DFT results

GaSb (Fm3̄m) by HSEsol+SOC => cell volume per atom 22.9 Å³ per atom